With BLYP, we obtain for monoclinic V$_{4}$S$_{3}$O$_{3}$ (C2, no. 5) a density of states within about 0.2 eV of the Fermi level of 0.668 states/eV per atom, a spin polarisation near the Fermi level of 98.94 % and a largest spin moment on one atom of 1.894 μB.

With r²SCAN+SOC, we obtain for tetragonal RbF$_{2}$ (I4/mmm, no. 139) (cell parameters taken from CsF$_{2}$) a density of states within about 0.2 eV of the Fermi level of 1.321 states/eV per atom and a mean Fermi velocity of 1.385 10⁵ m/s.

With v2-sregTM, we obtain for FeSi-type MnSi (biaxial ε$_{∥}$ = +2.25%, (001) plane) a density of states within about 0.2 eV of the Fermi level of 0.701 states/eV per atom, a spin polarisation near the Fermi level of 10.90 % and a largest spin moment on one atom of 1.960 μB. In the lab, unstrained MnSi (cubic B20, P213) shows an ordered moment of 0.4 μB (for Mn, helimagnetic ordered state).

Calculations on Al5N2P2As (R3m) (-3% uniaxial strain along [1-100], other dimensions held) with GGA-PBEsol yield a density of states within about 0.2 eV of the Fermi level of 0.092 states/eV per atom, an energy relative to the unstrained cell of 7.132 meV/atom and a uniaxial stress, positive in tension of -4.729 GPa.

With DFT-LDA, we obtain for tetragonal AuPt$_{2}$Zn (I$\bar{4}$m2, no. 119) a density of states within about 0.2 eV of the Fermi level of 0.532 states/eV per atom and a mean Fermi velocity of 4.588 10⁵ m/s.

Calculations on CrB-type ScSi (uniaxial strain ∥ [010]: -1%) with r2SCAN meta-GGA yield a density of states within about 0.2 eV of the Fermi level of 0.481 states/eV per atom, a mean Fermi velocity of 4.642 10⁵ m/s, an energy relative to the unstrained cell of 1.359 meV/atom and a uniaxial stress, positive in tension of -2.464 GPa.

Calculations on tetragonal Sc$_{3}$PtIn$_{2}$ (P4/mmm, no. 123) with HSE06 hybrid DFT (remark: doubtful) yield a density of states within about 0.2 eV of the Fermi level of 0.320 states/eV per atom.

Calculations on rhombohedral Sn$_{5}$Pb$_{2}$Si$_{3}$ (R3m, no. 160) (cell parameters taken from Sn$_{5}$Ge$_{2}$Si$_{3}$) with r2SCAN meta-GGA yield a density of states within about 0.2 eV of the Fermi level of 0.153 states/eV per atom.